DFT results

the gas-phase ligand exchange SiH3N(CH3)2 + Al(C2H5)3 → SiH3CH2CH3 + Al(N(CH3)2)(C2H5)2; PW6B95-D3(BJ)//ωB97X-D3(BJ) (remark: not checked against measurements); enthalpy of activation at 298 K (singlet pathway, from separated reactants) -6.0 kJ mol⁻¹
monoclinic HfO2 (P21/c), La on Hf's site next to interstitial H, charge +1, spin 1/2, about C1 symmetry, nucleus: O with 2 Hf at 2.05 to 2.10 Å, 1 O at 2.09 Å and 1 La at 2.34 Å, with the most spin; DD-PBE0 on HSE06 geometries; isotropic part of the ¹⁷O hyperfine tensor -55.1 MHz; A<sub>dip</sub>(¹⁷O) (A∥ = A<sub>iso</sub> + 2A_dip) -79.5 MHz; quadrupolar coupling constant χ of oxygen-17 -7.94 MHz; N↑ − N↓ in the atom's Voronoi cell 0.479 electrons
CCHCHC(O)CHC adsorbed on Mo(110); optB88-vdW//rev-vdW-DF2 (remark: the same calculation in rev-vdW-DF2 missed its lab check); E<sub>form</sub> (ref. CH<sub>4</sub>(g), H<sub>2</sub>O(g), H<sub>2</sub>(g)) 4.29 eV
YF3(010), top Y atom (originally bonded to 8 F) carrying 2 NH3, 1.66 nm² cell; r2SCAN+rVV10 (remark: a state may be metastable); atoms-in-molecules (AIM) Bader charge of Y 2.40 e; total Bader charge of the ligands 0.13 e; outward displacement Δz of the yttrium atom 0.94 Å; shortest bond length between the Y atom and the surface 2.21 Å; number of remaining Y–surface bonds 5